Calculated properties

| crystal | space group | method | polar optical phonon (POP) fraction of intrinsic hole scattering at room temperature [%] | p-type power factor anisotropy at room temperature (AMSET, best-axis peak over worst-axis value at the same doping) | maximum p-type power factor along the best axis at room temperature from AMSET [μW/(cm K²)] | p-type conductivity at p = 10¹⁹ cm⁻³ and 300 K (AMSET) [S/cm] | hole mobility at p = 10¹⁹ cm⁻³ and 300 K (AMSET) [cm2/V·s] |
|---|---|---|---|---|---|---|---|
| tetragonal ScCuBa₂O₄ | P4/mmm | AMSET without the carriers' screening of phonons (r2SCAN's bands fitted to HSE06's, with spin-orbit coupling) | 98 | 3.9 | 7.1 | 8 | 5 |
| monoclinic Zn₂HgSe₃ | Cc | AMSET (r2SCAN's bands fitted to HSE06's, with spin-orbit coupling) | 97 | 1.1 | 18.9 | 74 | 46 |
| chalcopyrite CdGeP₂ | I4̄2d | AMSET without the carriers' screening of phonons (r2SCAN's bands fitted to HSE06's, with spin-orbit coupling) | 96 | 1.1 | 13.8 | 207 | 129 |